Relaxed structures from a DFT study of SiMe3(NMe2) adsorbed on bare Ni(100)

They can include metastable forms and reference structures, such as a clean host or a free molecule. Learned potentials proposed many of the starting structures, and made any amorphous part.

A slab (C5H15NNi64Si, net moment 48 μB), relaxed in r2SCAN+rVV10 with the first 32 atoms held:
86
Lattice="9.8011 0 0 0 9.8011 0 0 0 26" pbc="T T F"
Ni 1.225 1.225 5
Ni 3.675 1.225 5
Ni 6.126 1.225 5
Ni 8.576 1.225 5
Ni 1.225 3.675 5
Ni 3.675 3.675 5
Ni 6.126 3.675 5
Ni 8.576 3.675 5
Ni 1.225 6.126 5
Ni 3.675 6.126 5
Ni 6.126 6.126 5
Ni 8.576 6.126 5
Ni 1.225 8.576 5
Ni 3.675 8.576 5
Ni 6.126 8.576 5
Ni 8.576 8.576 5
Ni 0 0 6.733
Ni 2.45 0 6.733
Ni 4.901 0 6.733
Ni 7.351 0 6.733
Ni 0 2.45 6.733
Ni 2.45 2.45 6.733
Ni 4.901 2.45 6.733
Ni 7.351 2.45 6.733
Ni 0 4.901 6.733
Ni 2.45 4.901 6.733
Ni 4.901 4.901 6.733
Ni 7.351 4.901 6.733
Ni 0 7.351 6.733
Ni 2.45 7.351 6.733
Ni 4.901 7.351 6.733
Ni 7.351 7.351 6.733
Ni 1.229 1.228 8.487
Ni 3.696 1.209 8.534
Ni 6.108 1.208 8.547
Ni 8.569 1.227 8.488
Ni 1.222 3.68 8.483
Ni 3.678 3.667 8.487
Ni 6.128 3.669 8.487
Ni 8.584 3.684 8.48
Ni 1.224 6.124 8.49
Ni 3.671 6.127 8.481
Ni 6.129 6.13 8.487
Ni 8.581 6.123 8.484
Ni 1.225 8.572 8.48
Ni 3.692 8.593 8.521
Ni 6.109 8.597 8.534
Ni 8.567 8.579 8.487
Ni 0.013 0.001 10.148
Ni 2.437 2.458 10.143
Ni 7.371 2.471 10.137
Ni 4.902 4.914 10.147
Ni 2.444 7.345 10.14
Ni 7.358 7.339 10.144
Ni 0.004 2.45 10.158
Ni 4.898 2.506 10.181
Ni 0.002 4.902 10.166
Ni 2.455 4.899 10.156
Ni 7.35 4.904 10.158
Ni 4.899 7.333 10.159
Ni 9.799 7.357 10.157
Ni 2.431 9.8 10.158
Ni 7.405 9.8 10.183
Ni 4.856 9.757 10.448
H 7.186 0.644 12.154
H 5.503 2.303 12.157
H 4.134 6.843 12.321
H 1.941 9.092 12.332
N 5.131 0.242 12.512
H 3.812 1.906 12.6
H 6.818 8.754 12.618
C 4.857 1.666 12.798
C 6.56 9.797 12.803
C 4.482 7.2 13.302
C 2.301 9.379 13.332
H 5.543 6.959 13.386
H 2.053 0.63 13.486
Si 4.1 8.995 13.586
H 6.817 0.263 13.836
H 5.106 1.93 13.835
H 3.948 6.61 14.055
H 1.719 8.793 14.051
C 4.531 9.402 15.366
H 4.336 0.641 15.629
H 5.569 9.174 15.618
H 3.902 8.784 16.012

A slab (C5H15NNi64Si, net moment 48 μB), relaxed in r2SCAN+rVV10 with the first 32 atoms held:
86
Lattice="9.8011 0 0 0 9.8011 0 0 0 26" pbc="T T F"
Ni 1.225 1.225 5
Ni 3.675 1.225 5
Ni 6.126 1.225 5
Ni 8.576 1.225 5
Ni 1.225 3.675 5
Ni 3.675 3.675 5
Ni 6.126 3.675 5
Ni 8.576 3.675 5
Ni 1.225 6.126 5
Ni 3.675 6.126 5
Ni 6.126 6.126 5
Ni 8.576 6.126 5
Ni 1.225 8.576 5
Ni 3.675 8.576 5
Ni 6.126 8.576 5
Ni 8.576 8.576 5
Ni 0 0 6.733
Ni 2.45 0 6.733
Ni 4.901 0 6.733
Ni 7.351 0 6.733
Ni 0 2.45 6.733
Ni 2.45 2.45 6.733
Ni 4.901 2.45 6.733
Ni 7.351 2.45 6.733
Ni 0 4.901 6.733
Ni 2.45 4.901 6.733
Ni 4.901 4.901 6.733
Ni 7.351 4.901 6.733
Ni 0 7.351 6.733
Ni 2.45 7.351 6.733
Ni 4.901 7.351 6.733
Ni 7.351 7.351 6.733
Ni 1.23 1.216 8.49
Ni 3.677 1.216 8.487
Ni 6.132 1.234 8.48
Ni 8.572 1.231 8.481
Ni 1.22 3.677 8.482
Ni 3.68 3.679 8.485
Ni 6.131 3.674 8.485
Ni 8.574 3.676 8.491
Ni 1.241 6.143 8.52
Ni 3.659 6.147 8.531
Ni 6.118 6.126 8.485
Ni 8.575 6.123 8.48
Ni 1.245 8.56 8.537
Ni 3.655 8.559 8.548
Ni 6.12 8.577 8.489
Ni 8.579 8.579 8.486
Ni 4.922 0.018 10.138
Ni 9.785 0.009 10.14
Ni 2.452 2.466 10.146
Ni 4.907 4.891 10.146
Ni 9.794 4.898 10.141
Ni 7.353 0.001 10.158
Ni 2.448 0.06 10.193
Ni 0.005 2.449 10.155
Ni 4.899 2.454 10.159
Ni 7.353 2.452 10.166
Ni 2.455 4.883 10.154
Ni 7.348 4.907 10.159
Ni 4.949 7.349 10.174
Ni 9.778 7.348 10.156
Ni 7.361 7.352 10.15
Ni 2.404 7.299 10.448
H 3.088 9.65 12.141
H 4.716 7.921 12.197
H 1.054 4.475 12.392
H 9.275 7.355 12.36
N 2.638 7.606 12.511
H 1.364 9.307 12.521
H 4.277 6.267 12.711
C 2.394 9.042 12.763
H 2.732 4.505 12.934
C 4.05 7.324 12.852
C 1.714 4.8 13.207
C 9.597 7.23 13.406
Si 1.542 6.614 13.574
H 8.919 6.494 13.849
H 2.607 9.321 13.804
H 4.282 7.618 13.883
H 9.44 8.184 13.914
H 1.435 4.23 14.099
C 2.083 6.882 15.35
H 3.041 6.409 15.572
H 2.147 7.934 15.635
H 1.337 6.418 16.001

A slab (C5H15NNi64Si, net moment 48 μB), relaxed in r2SCAN+rVV10 with the first 32 atoms held:
86
Lattice="9.8011 0 0 0 9.8011 0 0 0 26" pbc="T T F"
Ni 1.225 1.225 5
Ni 3.675 1.225 5
Ni 6.126 1.225 5
Ni 8.576 1.225 5
Ni 1.225 3.675 5
Ni 3.675 3.675 5
Ni 6.126 3.675 5
Ni 8.576 3.675 5
Ni 1.225 6.126 5
Ni 3.675 6.126 5
Ni 6.126 6.126 5
Ni 8.576 6.126 5
Ni 1.225 8.576 5
Ni 3.675 8.576 5
Ni 6.126 8.576 5
Ni 8.576 8.576 5
Ni 0 0 6.733
Ni 2.45 0 6.733
Ni 4.901 0 6.733
Ni 7.351 0 6.733
Ni 0 2.45 6.733
Ni 2.45 2.45 6.733
Ni 4.901 2.45 6.733
Ni 7.351 2.45 6.733
Ni 0 4.901 6.733
Ni 2.45 4.901 6.733
Ni 4.901 4.901 6.733
Ni 7.351 4.901 6.733
Ni 0 7.351 6.733
Ni 2.45 7.351 6.733
Ni 4.901 7.351 6.733
Ni 7.351 7.351 6.733
Ni 1.223 1.22 8.482
Ni 3.679 1.234 8.488
Ni 6.127 1.232 8.487
Ni 8.585 1.217 8.48
Ni 1.23 3.672 8.486
Ni 3.697 3.692 8.535
Ni 6.109 3.693 8.548
Ni 8.571 3.674 8.488
Ni 1.226 6.13 8.48
Ni 3.692 6.109 8.522
Ni 6.11 6.106 8.534
Ni 8.568 6.122 8.488
Ni 1.224 8.577 8.49
Ni 3.671 8.575 8.481
Ni 6.129 8.571 8.486
Ni 8.581 8.578 8.484
Ni 2.437 2.443 10.143
Ni 7.373 2.428 10.135
Ni 0.017 4.899 10.149
Ni 2.443 7.355 10.14
Ni 7.358 7.363 10.144
Ni 4.902 9.787 10.146
Ni 2.455 0.002 10.156
Ni 4.899 2.393 10.186
Ni 0.004 2.45 10.158
Ni 2.433 4.903 10.158
Ni 7.409 4.904 10.185
Ni 9.8 7.345 10.158
Ni 4.9 7.369 10.159
Ni 0.002 9.8 10.166
Ni 7.35 9.797 10.158
Ni 4.86 4.946 10.445
H 5.517 2.588 12.138
H 7.202 4.244 12.129
H 4.053 7.84 12.316
H 1.966 5.472 12.359
N 5.149 4.649 12.504
H 3.824 2.989 12.578
H 6.841 5.931 12.62
C 4.869 3.224 12.78
C 6.58 4.886 12.79
C 4.47 7.493 13.272
H 5.533 7.747 13.282
C 2.333 5.271 13.376
H 2.103 4.232 13.616
Si 4.129 5.696 13.588
H 5.115 2.95 13.815
H 6.843 4.603 13.818
H 1.747 5.906 14.048
H 3.983 8.081 14.058
C 4.617 5.324 15.361
H 4.503 4.274 15.632
H 5.641 5.627 15.59
H 3.958 5.898 16.019

A slab (C5H15NNi64Si, net moment 48 μB), relaxed in r2SCAN+rVV10 with the first 32 atoms held:
86
Lattice="9.8011 0 0 0 9.8011 0 0 0 26" pbc="T T F"
Ni 1.225 1.225 5
Ni 3.675 1.225 5
Ni 6.126 1.225 5
Ni 8.576 1.225 5
Ni 1.225 3.675 5
Ni 3.675 3.675 5
Ni 6.126 3.675 5
Ni 8.576 3.675 5
Ni 1.225 6.126 5
Ni 3.675 6.126 5
Ni 6.126 6.126 5
Ni 8.576 6.126 5
Ni 1.225 8.576 5
Ni 3.675 8.576 5
Ni 6.126 8.576 5
Ni 8.576 8.576 5
Ni 0 0 6.733
Ni 2.45 0 6.733
Ni 4.901 0 6.733
Ni 7.351 0 6.733
Ni 0 2.45 6.733
Ni 2.45 2.45 6.733
Ni 4.901 2.45 6.733
Ni 7.351 2.45 6.733
Ni 0 4.901 6.733
Ni 2.45 4.901 6.733
Ni 4.901 4.901 6.733
Ni 7.351 4.901 6.733
Ni 0 7.351 6.733
Ni 2.45 7.351 6.733
Ni 4.901 7.351 6.733
Ni 7.351 7.351 6.733
Ni 1.224 1.224 8.49
Ni 3.672 1.226 8.482
Ni 6.129 1.23 8.487
Ni 8.581 1.223 8.484
Ni 1.226 3.671 8.48
Ni 3.693 3.691 8.522
Ni 6.11 3.695 8.534
Ni 8.568 3.68 8.489
Ni 1.23 6.129 8.487
Ni 3.697 6.109 8.534
Ni 6.109 6.107 8.547
Ni 8.57 6.128 8.489
Ni 1.222 8.58 8.482
Ni 3.676 8.568 8.486
Ni 6.127 8.569 8.486
Ni 8.584 8.584 8.48
Ni 4.901 0.01 10.146
Ni 2.443 2.445 10.14
Ni 7.359 2.438 10.144
Ni 0.017 4.902 10.149
Ni 2.438 7.358 10.144
Ni 7.37 7.373 10.137
Ni 0.002 0.002 10.166
Ni 7.35 0.004 10.158
Ni 4.9 2.431 10.16
Ni 9.8 2.456 10.157
Ni 2.433 4.899 10.158
Ni 7.408 4.897 10.185
Ni 0.004 7.351 10.159
Ni 4.9 7.403 10.177
Ni 2.455 9.799 10.156
Ni 4.859 4.856 10.449
H 7.183 5.592 12.139
H 5.451 7.205 12.183
H 4.195 1.898 12.294
H 1.991 4.163 12.344
N 5.143 5.129 12.513
H 6.869 3.89 12.605
H 3.775 6.753 12.619
C 6.581 4.925 12.792
C 4.826 6.542 12.817
H 5.643 2.039 13.304
C 4.573 2.255 13.263
C 2.346 4.387 13.361
Si 4.156 4.037 13.583
H 2.074 5.419 13.59
H 6.839 5.197 13.824
H 5.067 6.799 13.857
H 4.083 1.645 14.03
H 1.782 3.737 14.037
C 4.61 4.416 15.363
H 5.648 4.174 15.599
H 4.428 5.454 15.646
H 3.982 3.794 16.008

A slab (C5H15NNi64Si, net moment 48 μB), relaxed in r2SCAN+rVV10 with the first 32 atoms held:
86
Lattice="9.8011 0 0 0 9.8011 0 0 0 26" pbc="T T F"
Ni 1.225 1.225 5
Ni 3.675 1.225 5
Ni 6.126 1.225 5
Ni 8.576 1.225 5
Ni 1.225 3.675 5
Ni 3.675 3.675 5
Ni 6.126 3.675 5
Ni 8.576 3.675 5
Ni 1.225 6.126 5
Ni 3.675 6.126 5
Ni 6.126 6.126 5
Ni 8.576 6.126 5
Ni 1.225 8.576 5
Ni 3.675 8.576 5
Ni 6.126 8.576 5
Ni 8.576 8.576 5
Ni 0 0 6.733
Ni 2.45 0 6.733
Ni 4.901 0 6.733
Ni 7.351 0 6.733
Ni 0 2.45 6.733
Ni 2.45 2.45 6.733
Ni 4.901 2.45 6.733
Ni 7.351 2.45 6.733
Ni 0 4.901 6.733
Ni 2.45 4.901 6.733
Ni 4.901 4.901 6.733
Ni 7.351 4.901 6.733
Ni 0 7.351 6.733
Ni 2.45 7.351 6.733
Ni 4.901 7.351 6.733
Ni 7.351 7.351 6.733
Ni 1.217 1.227 8.487
Ni 3.676 1.221 8.481
Ni 6.142 1.242 8.522
Ni 8.559 1.246 8.534
Ni 1.218 3.677 8.487
Ni 3.68 3.678 8.486
Ni 6.146 3.659 8.534
Ni 8.558 3.658 8.547
Ni 1.233 6.134 8.48
Ni 3.673 6.13 8.483
Ni 6.129 6.117 8.488
Ni 8.578 6.12 8.488
Ni 1.23 8.573 8.483
Ni 3.674 8.575 8.489
Ni 6.122 8.577 8.48
Ni 8.579 8.581 8.487
Ni 2.462 2.451 10.147
Ni 0.021 4.921 10.137
Ni 4.888 4.908 10.144
Ni 7.352 7.366 10.149
Ni 0.007 9.789 10.144
Ni 4.895 9.794 10.14
Ni 2.448 0.005 10.156
Ni 0.054 2.449 10.18
Ni 4.882 2.449 10.159
Ni 2.454 4.9 10.158
Ni 7.348 4.956 10.184
Ni 4.906 7.349 10.157
Ni -0.001 7.355 10.158
Ni 2.452 7.353 10.166
Ni 7.349 9.783 10.159
Ni 7.306 2.407 10.448
H 7.998 4.741 12.149
H 9.648 3.047 12.167
H 4.376 1.706 12.309
H 6.632 9.311 12.331
N 7.583 2.689 12.512
H 9.24 1.361 12.611
H 6.303 4.383 12.608
C 9.005 2.407 12.807
C 7.344 4.12 12.798
C 4.731 2.057 13.289
C 6.901 9.667 13.337
H 4.495 3.12 13.368
H 7.948 9.414 13.512
Si 6.523 1.668 13.584
H 9.264 2.657 13.844
H 7.608 4.38 13.831
H 4.136 1.528 14.042
H 6.296 9.089 14.043
C 6.918 2.105 15.364
H 7.958 1.915 15.636
H 6.684 3.142 15.612
H 6.299 1.475 16.009

A slab (C5H15NNi64Si, net moment 40.7 μB), relaxed in rev-vdW-DF2 with the first 32 atoms held:
86
Lattice="9.8913 0 0 0 9.8913 0 0 0 26.2392" pbc="T T F"
Ni 1.236 1.236 5.046
Ni 3.709 1.236 5.046
Ni 6.182 1.236 5.046
Ni 8.655 1.236 5.046
Ni 1.236 3.709 5.046
Ni 3.709 3.709 5.046
Ni 6.182 3.709 5.046
Ni 8.655 3.709 5.046
Ni 1.236 6.182 5.046
Ni 3.709 6.182 5.046
Ni 6.182 6.182 5.046
Ni 8.655 6.182 5.046
Ni 1.236 8.655 5.046
Ni 3.709 8.655 5.046
Ni 6.182 8.655 5.046
Ni 8.655 8.655 5.046
Ni 0 0 6.795
Ni 2.473 0 6.795
Ni 4.946 0 6.795
Ni 7.419 0 6.795
Ni 0 2.473 6.795
Ni 2.473 2.473 6.795
Ni 4.946 2.473 6.795
Ni 7.419 2.473 6.795
Ni 0 4.946 6.795
Ni 2.473 4.946 6.795
Ni 4.946 4.946 6.795
Ni 7.419 4.946 6.795
Ni 0 7.419 6.795
Ni 2.473 7.419 6.795
Ni 4.946 7.419 6.795
Ni 7.419 7.419 6.795
Ni 1.243 1.239 8.557
Ni 3.731 1.216 8.596
Ni 6.164 1.218 8.595
Ni 8.652 1.24 8.554
Ni 1.234 3.712 8.561
Ni 3.707 3.704 8.555
Ni 6.185 3.706 8.553
Ni 8.66 3.714 8.56
Ni 1.234 6.179 8.562
Ni 3.707 6.186 8.554
Ni 6.184 6.188 8.556
Ni 8.657 6.179 8.561
Ni 1.241 8.652 8.555
Ni 3.731 8.676 8.595
Ni 6.163 8.676 8.596
Ni 8.65 8.653 8.556
Ni 0.004 0.001 10.24
Ni 7.449 0.003 10.249
Ni 2.465 2.477 10.246
Ni 4.949 2.502 10.249
Ni 7.43 2.485 10.238
Ni 4.946 4.947 10.239
Ni 2.465 7.411 10.239
Ni 7.423 7.41 10.245
Ni 2.452 0.001 10.254
Ni 0.001 2.468 10.256
Ni 0.001 4.946 10.262
Ni 2.477 4.943 10.253
Ni 7.414 4.947 10.255
Ni 4.947 7.396 10.254
Ni 9.889 7.423 10.254
Ni 4.922 9.864 10.548
H 7.232 0.611 12.355
H 5.519 2.285 12.367
H 4.302 6.894 12.396
H 1.986 9.225 12.414
N 5.162 0.204 12.67
H 3.825 1.867 12.787
H 6.857 8.799 12.778
C 4.876 1.626 12.992
C 6.593 9.845 12.984
C 4.528 7.223 13.43
C 2.313 9.405 13.457
H 5.582 6.981 13.637
H 2.053 0.551 13.718
Si 4.119 9.019 13.728
H 6.826 0.195 14.039
H 5.111 1.858 14.049
H 3.903 6.606 14.098
H 1.711 8.736 14.095
C 4.523 9.401 15.53
H 4.308 0.551 15.811
H 5.567 9.18 15.794
H 3.887 8.758 16.16

A slab (C5H15NNi64Si, net moment 40.4 μB), relaxed in vdW-DF2 with the first 32 atoms held:
86
Lattice="10.2343 0 0 0 10.2343 0 0 0 27.1492" pbc="T T F"
Ni 1.279 1.279 5.221
Ni 3.837 1.279 5.221
Ni 6.397 1.279 5.221
Ni 8.955 1.279 5.221
Ni 1.279 3.837 5.221
Ni 3.837 3.837 5.221
Ni 6.397 3.837 5.221
Ni 8.955 3.837 5.221
Ni 1.279 6.397 5.221
Ni 3.837 6.397 5.221
Ni 6.397 6.397 5.221
Ni 8.955 6.397 5.221
Ni 1.279 8.955 5.221
Ni 3.837 8.955 5.221
Ni 6.397 8.955 5.221
Ni 8.955 8.955 5.221
Ni 0 0 7.031
Ni 2.558 0 7.031
Ni 5.118 0 7.031
Ni 7.676 0 7.031
Ni 0 2.558 7.031
Ni 2.558 2.558 7.031
Ni 5.118 2.558 7.031
Ni 7.676 2.558 7.031
Ni 0 5.118 7.031
Ni 2.558 5.118 7.031
Ni 5.118 5.118 7.031
Ni 7.676 5.118 7.031
Ni 0 7.676 7.031
Ni 2.558 7.676 7.031
Ni 5.118 7.676 7.031
Ni 7.676 7.676 7.031
Ni 8.952 1.284 8.85
Ni 6.402 3.835 8.85
Ni 1.285 1.283 8.854
Ni 3.862 1.254 8.899
Ni 6.373 1.256 8.896
Ni 1.276 3.839 8.861
Ni 3.834 3.833 8.851
Ni 8.96 3.843 8.86
Ni 1.276 6.393 8.859
Ni 3.836 6.4 8.851
Ni 6.4 6.402 8.854
Ni 8.957 6.394 8.861
Ni 1.282 8.953 8.851
Ni 3.863 8.98 8.899
Ni 6.371 8.979 8.899
Ni 8.95 8.951 8.852
Ni 2.535 0.001 10.596
Ni 7.699 0.004 10.582
Ni 10.232 0.001 10.591
Ni 0.001 2.553 10.606
Ni 2.555 2.561 10.597
Ni 5.121 2.582 10.582
Ni 7.683 2.566 10.589
Ni 0.001 5.118 10.613
Ni 2.564 5.115 10.603
Ni 5.118 5.114 10.59
Ni 7.67 5.118 10.606
Ni 2.551 7.668 10.584
Ni 5.118 7.652 10.596
Ni 7.679 7.672 10.597
Ni 10.232 7.681 10.603
Ni 5.074 10.19 11.006
H 7.356 0.527 13.026
H 5.641 2.238 13.028
H 4.457 7.211 12.978
H 2.098 9.583 12.984
N 5.272 0.152 13.324
H 3.959 1.844 13.417
H 6.968 9.079 13.418
C 4.997 1.6 13.64
C 6.72 10.116 13.64
C 4.594 7.492 14.027
C 2.381 9.706 14.034
H 2.123 0.491 14.333
H 5.617 7.235 14.312
Si 4.192 9.302 14.354
H 3.917 6.868 14.62
H 1.758 9.021 14.619
H 6.946 0.093 14.693
H 5.205 1.825 14.694
C 4.547 9.65 16.188
H 4.332 0.448 16.473
H 5.579 9.427 16.47
H 3.9 9.006 16.793
